First-principles data

| crystal | system | functional | remark | E<sub>des</sub>(etch product) [eV] |
|---|---|---|---|---|
| a-Al<sub>2</sub>O<sub>3</sub> with 7.2 F/nm² | reaction Al(CO)* + 3 F* → Al vacancy + AlF3(CO)(g) at a top Al atom (originally bonded to 2 O and 2 F), 1.11 nm² cell | HSE06-D3(BJ)//r²SCAN+rVV10 | not checked against measurements; a state may be metastable; one patch of a glass that a learned potential made; the surface is metastable, as it has a lower form | 2.74 |
| fluorinated hexagonal wurtzite (P6_3mc) ZnO(10-10) with 11.9 F/nm² | reaction ZnI2* → Zn vacancy + ZnI2(g) at a top Zn atom (originally bonded to 4 F and 1 O), 1.34 nm² cell | RPBE//r²SCAN+rVV10 | not checked against measurements; a state may be metastable; the surface is metastable, as it has a lower form | 0.27 |
| α-AlF<sub>3</sub>(01-12), 5c site | reaction Al(CH3CN)* + 3 F* → Al vacancy + AlF3(CH3CN)(g) at a top Al atom (originally bonded to 5 F), 1.92 nm² cell | rev-vdW-DF2//r²SCAN+rVV10 | not checked against measurements | 5.19 |
| β-ZrF<sub>4</sub>(100) surface | reaction Zr(py)2* + 4 F* → Zr vacancy + ZrF4(py)2(g) (py = pyridine) at a top Zr atom (originally bonded to 6 F), 1.54 nm² cell | ωB97M-V//r²SCAN+rVV10 | not checked against measurements; a state may be metastable | 4.30 |
| fluorinated (-111) facet of m-ZrO<sub>2</sub> carrying 18.0 F per square nanometre | reaction Zr(NMe2)2* + 2 F* → Zr vacancy + ZrF2(NMe2)2(g) at a top Zr atom (originally bonded to already come out onto the surface, 6.4 Å from its site, and has 6 F), in a rebuilt form of the surface, 1.33 nm² cell | ωB97M-V//r²SCAN+rVV10 | not checked against measurements; includes a rearrangement of the surface; the surface has many rebuilt forms, and lower ones may exist; the surface is metastable, as it has a lower form | 3.23 |
| amorphous HfF4 | reaction Hf(OCH3)2* + 2 F* → Hf vacancy + HfF2(OCH3)2(g) at a top Hf atom (originally bonded to 6 F), 1.39 nm² cell | ωB97M-V//r²SCAN+rVV10 | not checked against measurements; one site of one small amorphous model | 3.75 |
| fluorinated monoclinic HfO2(-111), with 18.3 F per nm² | reaction HfH* + 3 F* → Hf vacancy + HfHF3(g) at a top Hf atom (originally bonded to already come out onto the surface, 6.3 Å from its site, and has 6 F), in a rebuilt form of the surface, 1.31 nm² cell | rev-vdW-DF2//r²SCAN+rVV10 | not checked against measurements; the surface has many rebuilt forms, and lower ones may exist; the surface is metastable, as it has a lower form | 2.00 |